Neutral Al_Pt (site 2 of 3) in Sr2Pt4CuAl3 (space group P-4m2) (30-atom cell) was studied in r2SCAN, where its mean radial displacement of the defect's first coordination shell (positive outward) equals 0.100 angstrom and its maximum atomic displacement in the host lattice equals 0.152 angstrom.

Within r2SCAN, neutral Va_Ir in IrCu2Al4 (space group Cmmm) (28-atom cell) is found to have a mean radial displacement of the defect's first coordination shell (positive outward) of -0.030 angstrom and a maximum atomic displacement in the host lattice of 0.079 angstrom.

Neutral Mg_Pd (site 1 of 5) in MgSc3Pd12 (space group P4/mmm) (32-atom cell) was studied in r2SCAN, where its mean radial displacement of the defect's first coordination shell (positive outward) equals -0.027 angstrom and its maximum atomic displacement in the host lattice equals 0.054 angstrom.

A neutral Pd-on-Cu antisite (5-fold site) in La2PdCu3Ge4 (space group P-4m2) (30-atom cell) was studied in r2SCAN, where its mean radial displacement of the defect's first coordination shell (positive outward) equals 0.055 angstrom and its maximum atomic displacement in the host lattice equals 0.064 angstrom.

Within r2SCAN, neutral Ge_Fe in YFeGe2 (space group R-3m) (32-atom cell) (remark: not the ground state) is found to have a mean radial displacement of the defect's first coordination shell (positive outward) of 0.185 angstrom and a maximum atomic displacement in the host lattice of 0.187 angstrom.

A neutral In vacancy (site 2 of 4) in In4N3As (space group P3m1) (32-atom cell) was studied in r2SCAN, where its mean radial displacement of the defect's first coordination shell (positive outward) equals 0.229 angstrom and its maximum atomic displacement in the host lattice equals 0.607 angstrom.

Within r2SCAN, neutral Mg_Pd (site 3 of 4) in Mg2Pd9In (space group P4/mmm) (24-atom cell) is found to have a mean radial displacement of the defect's first coordination shell (positive outward) of -0.022 angstrom and a maximum atomic displacement in the host lattice of 0.054 angstrom.

Within r2SCAN, neutral Va_Ag in silver orthotellurate (space group R-3) (26-atom cell) is found to have a mean radial displacement of the defect's first coordination shell (positive outward) of 0.001 angstrom and a maximum atomic displacement in the host lattice of 0.791 angstrom.